First-principles data

Q: What does RPBE + defect scattering theory give for off-center C on Rh's site in Rh2Si (space group Pnma) (the 4c Rh site whose nearest neighbor is Si at 2.39 Å) (remark: not checked against measurements; a host atom left its site as it relaxed)?
A: The residual resistivity in the dilute limit (averaged over directions) is 85.1 μΩ cm per at.%.

Task: estimate the ωB97M-V//r²SCAN+rVV10 result for the reaction O-[C4H12NSi]* + AlMe2(OiPr) → O-AlMe(OiPr)* + [C4H12NSi]Me (AlMe2(OiPr) = isopropoxodimethylaluminium) at a full inhibitor layer of bis(dimethylamino)dimethylsilane (bound by SiMe2(NMe2)2 + H* → SiC4H12N* + C2H7N; 1.8 per nm²), less one molecule per cell, on amorphous Al₂O₃ surface bearing 7.2 OH groups per nm² (cell footprint 1.11 nm²) (remark: not checked against measurements; from a constrained structure, not a true saddle; one patch of a glass that a learned potential made; other bonds change too; the slab has a lower form).
Answer: transition-state energy (relative to the separated reactants) -0.85 eV and activation barrier (from the adsorbed state) 1.72 eV

Q: What does HSE06 on r²SCAN geometries give for an O atom (bonded to 2 In and 1 Zn; 3.06 Å from the defect) at interstitial H (charge -1; as H on metal; nearest metals Ga at 1.6 Å, In at 2.7 Å, Ga at 2.7 Å, Ga at 2.9 Å and Zn at 2.9 Å) in InGaZnO₄ in a low-density amorphous state at 5.24 g/cm³ (remark: such values missed their lab check; a learned potential made the glass; usually not the lowest form at this charge)?
A: The quadrupole coupling C_Q of ¹⁷O is 4.58 MHz.

Q: What does LAK on r²SCAN geometries give for an O atom (bonded to 3 Ga; 2.74 Å from the defect) at interstitial H (charge +1; as a hydroxyl; nearest metals Ga at 2.4 Å, Ga at 2.5 Å, Ga at 3.0 Å, Ga at 3.3 Å and Ga at 3.4 Å) in Ga₂O₃ with an amorphous structure (remark: such values missed their lab check; a learned potential made the glass)?
A: The quadrupole coupling C_Q of ¹⁷O is 3.77 MHz.

Task: estimate the RPBE//rev-vdW-DF2 result for the reaction H2* + Br* → HBr* + H* on Si-terminated hexagonal MoSi2(10-11) (remark: not checked against measurements; the surface itself rearranges).
Answer: reaction energy (each species adsorbed separately) 0.66 eV

Q: What does r²SCAN on HSE06 geometries give for an interstitial nitrogen atom (Nᵢ) in ZnO (charge +2, spin 1/2, about Cs symmetry, nucleus: O with 4 Zn at 1.93 to 1.97 Å, 2.71 Å from the atom with the most spin, mean of 2 alike) (remark: this charge is never the stable one; the sign means little, as η is near 1)?
A: The quadrupole coupling eQVzz/h of ¹⁷O is -1.84 MHz.

Task: estimate the r²SCAN result for the Zr adatom on Al-terminated D023 Al3Zr(110) (most stable bulk-truncated termination) (remark: not checked against measurements; its lowest form is Zr on Al's site plus Al adatom; uses lower magnetic states in which it wasn't relaxed).
Answer: Vineyard attempt frequency (along [-110]) 5.4 THz and magnitude of the saddle's imaginary frequency (along [-110]) 1.5 THz

Q: What does RPBE//rev-vdW-DF2 give for the reaction MoHCp2* → MoCp2* + H* on Mo/N-terminated β-Mo2N(001) (remark: this method puts whole depositions too far uphill)?
A: The reaction energy (each species adsorbed separately) is -0.24 eV.

Q: What does r²SCAN give for F on O's site next to interstitial H in HfZrO4 (space group Pc) (polar orthorhombic phase, Hf and Zr in alternate (001) planes, charge -2, at a 3-fold site of O, C1 symmetry, atom: the defect's F, with 1 Hf, 1 H, 2 Zr and 4 O as neighbours)?
A: The single-atom (Einstein) wavenumber (stiffest axis, with all other atoms held) is 420 cm-1, the single-atom (Einstein) wavenumber (middle axis, with all other atoms held) is 352 cm-1 and the single-atom (Einstein) wavenumber (softest axis, with all other atoms held) is 268 cm-1.

Task: estimate the r²SCAN+rVV10 result for interstitial N at the coincidence interface of NiAl(110) with two sheets of graphene (one solute atom per 1.04 nm², matched at 9:20 surface cells, rotated by 30°, graphene strained by 0.8% and -1.2%) (remark: not checked against measurements; an idealized interface, with no sites tried inside the graphene).
Answer: segregation energy from an interstitial site in bulk NiAl (negative if bound) (most stable site) -1.82 eV

Q: What does DD-RSH-CAM give for a palladium atom occupying a hafnium lattice site (Pd_Hf) in monoclinic HfO₂ (remark: less sure for a partly filled d or f shell)?
A: The transition level above valence band (0/-1) is 2.68 eV, the transition level below conduction band (0/-1) is 4.10 eV, the transition level above valence band (-1/-2) is 3.09 eV, the transition level below conduction band (-1/-2) is 3.69 eV, the transition level above valence band (-2/-3) is 4.89 eV and the transition level below conduction band (-2/-3) is 1.90 eV.

Task: estimate the HSE result for wurtzite Ga0.75Sc0.25N with Al on 33.3% of the cation sites (stress-free, one quasi-random Ga20Al16Sc12N48 cell) (remark: not checked against measurements).
Answer: lattice constant a 3.249 Å and lattice constant c 5.113 Å

Q: What does harmonic transition-state theory on RPBE//rev-vdW-DF2 give for the surface reaction TiHBr₃(ads) + H(ads) → TiBr₃(ads) + H₂(ads) on γ-TiAl(110), Al-terminated (remark: may include the slab's own magnetism; the saddle is only one stage's, and another may be higher; a lower path, on which other bonds change too, may exist; DFT didn't follow the whole path)?
A: The log10 of the backward rate constant in s⁻¹ (300 °C, per site at unit coverages) is 4.2.

Task: estimate the HSE06 on r²SCAN+rVV10 geometries result for lutetium-doped AlN, hexagonal BN-like polymorph with planarity enforced, 33.3% cation-site doping (-3% biaxial strain relative to the wurtzite phase's (0001) plane, one Al₃₂Lu₁₆N₄₈ SQS cell) (remark: not checked against measurements).
Answer: energy relative to the wurtzite film 531.8 meV per formula unit

Task: estimate the transition-state theory on optB88-vdW//r²SCAN+rVV10 result for (diethylamino)trimethylsilane adsorbed on bare Cu(111) (0.88 nm² cell) (remark: not checked against measurements).
Answer: Arrhenius activation energy of molecular desorption (250 °C) 0.81 eV, log10 of the rate constant of molecular desorption in s⁻¹ (150 °C) 7.8, log10 of the rate constant of molecular desorption in s⁻¹ (250 °C) 9.7, log10 of the rate constant of molecular desorption in s⁻¹ (350 °C) 11.0 and log10 of the rate constant of molecular desorption in s⁻¹ (450 °C) 11.8

Q: What does HSE06 ΔSCF give for an O atom (bonded to 2 Zn at 1.85 to 1.87 Å and 1 In at 2.01 Å; 3.8 Å from the defect's centre; at the interface) at an O vacancy with added F (charge +1; 0.8 Å into the amorphous InGaZnO4 from the interface) in a stack of amorphous HfO₂ on an amorphous InGaZnO₄ substrate (remark: atoms' shifts narrowly missed their lab check; one small model of the interface; includes a wider rearrangement of the stack; atoms move off their sites)?
A: The core-level O 1s binding-energy shift (relative to the mean line inside the amorphous InGaZnO4 without the defect) is -0.44 eV.

Task: estimate the LAK on r²SCAN geometries result for an O atom (bonded to 3 In and 1 Zn; 3.10 Å from the defect) at interstitial H (charge -1; as H on metal; nearest metals In at 1.9 Å, In at 1.9 Å, Zn at 3.5 Å, Zn at 3.5 Å and In at 3.6 Å) in amorphous phase of In-Ga-Zn-O with 4:2:3 cation stoichiometry (remark: such values missed their lab check; a learned potential made the glass; usually not the lowest form at this charge; includes a lasting rearrangement of the glass).
Answer: quadrupole coupling C_Q of ¹⁷O -1.67 MHz

Task: estimate the r²SCAN result for interstitial Cu in amorphous La₂Si₂O₇ (q = 0, ensemble mean over amorphous models, lowest-energy site in each) (remark: not checked against measurements; a learned potential made the glass; charge or spin leaves the guest in some cells).
Answer: solution energy (against bulk Cu) 2.40 eV and solution energy (against a free Cu atom) -1.50 eV

Task: estimate the HSE06-D3//r²SCAN+rVV10 result for RuO4 adsorbed on Si(111), with one CH3 on each top Si atom (coverage 0.87 per nm², reacted: split into RuOH (with H from the surface, on C) and 3 × O (on Si), 3 Ru-O bonds opened) (remark: not checked against measurements; other products may be lower).
Answer: reactive adsorption energy from the gas (negative if exothermic) -5.69 eV

Task: estimate the HSE result for A15 Mo₃Si (space group Pm3̄n) (crystal structure from r2SCAN).
Answer: product ρλ of resistivity and mean free path (constant mean free path) 9.62 ×10⁻¹⁶ Ω m²

Q: What does r²SCAN-D4//ωB97X-D3(BJ) give for the gas-phase ion-pair formation e⁻ + AlMe2Cl → AlMe2⁺ + Cl⁻ + e⁻ (remark: not checked against measurements)?
A: The thermochemical threshold energy at 0 K is 7.89 eV.

Task: estimate the r²SCAN-D4/SMD//B3LYP-D4 with no outer waters and a literature proton hydration energy result for the aqueous equilibrium [MoO2(H2PO4)2(H2O)2] ⇌ [MoO2(H2PO4)2(OH)(H2O)]⁻ + H⁺ (ligand, in any protonation state: phosphate) (remark: the same calculation in ωB97M-V/SMD missed its lab check; the method's mean absolute error on like measurements is 4.0 log units).
Answer: pKa at 25 °C -4.8

Task: estimate the HSE result for an O vacancy near the interface of amorphous Al2O3 on amorphous InGaZnO4 (6.6 Å into the amorphous InGaZnO4 from interface 2, total charge +1, reaction: H in the O vacancy → the vacancy + H on a nearby anion) (remark: one path at one site in one model; not checked against measurements).
Answer: forward barrier 1.60 eV, reverse barrier 1.47 eV and reaction energy (final less initial state) 0.13 eV

Task: estimate the PBEsol on r²SCAN geometries result for a recoiling Si atom in ordered Si₀.₅Ge₀.₅ (space group F4̄3m) (E_PKA = 15.7 eV, single run, coordination 4 Ge, 144-atom box, 0 K, recoil angle ≈3° to [111] and 3° to a PKA-to-neighbor bond vector, impact parameter b = 0.1 Å for Ge 2.4 Å ahead) (remark: not checked against measurements).
Answer: potential energy over the perfect crystal's (at the trajectory's highest frame) 11.20 eV